According to DFT (PBEsol), cubic GaY₃O [Pm-3m, cubic] has a lowest optical phonon at the zone centre (negative if imaginary) of 106.9 cm⁻¹, an electron-phonon coupling constant λ of 0.357 and an electrons' mean free path at 300 K of 6.599 nm.
According to MACE-MPA-0 (machine-learned potential), monoclinic AgKCsSb [P2₁/m, monoclinic] (-2.4% biaxial strain in the (001) plane) has a lowest optical phonon at the zone centre (negative if imaginary) of 32.06 cm⁻¹.
According to DFT (r2SCAN), tetragonal NiFe₃Zr₈ [P422, tetragonal] has a lowest optical phonon at the zone centre (negative if imaginary) of 79.77 cm⁻¹.
At the DFT (r2SCAN) level, monoclinic Ni₃NCl₂I [Pm, monoclinic] (remark: doubtful) shows a lowest optical phonon at the zone centre (negative if imaginary) of 63.28 cm⁻¹.
At the PET-OMAD-S (machine-learned potential) level, tetragonal CGe₂Si₅ [I-42m, tetragonal] shows a lowest optical phonon at the zone centre (negative if imaginary) of 139.6 cm⁻¹.
At the PET-MAD-S 1.6 (machine-learned potential) level, HfZrZnIn [I4/mmm] (at 15 GPa) shows a lowest optical phonon at the zone centre (negative if imaginary) of 104.7 cm⁻¹.
According to DFT (PBEsol), trigonal Al₂GaP₃ [P31m, trigonal] has a lowest optical phonon at the zone centre (negative if imaginary) of 89.15 cm⁻¹, a mean lattice thermal conductivity at 300 K of 35.82 W/(m K), a lattice thermal conductivity across the c axis at 300 K of 37.09 W/(m K), a lattice thermal conductivity along the c axis at 300 K of 33.27 W/(m K) and a mean lattice thermal conductivity at 300 K with a single isotope of each element of 36.41 W/(m K).
According to optPBE-vdW, cubic SrSiO₃ [Pm-3m, cubic] has a lowest optical phonon at the zone centre (negative if imaginary) of 242.2 cm⁻¹.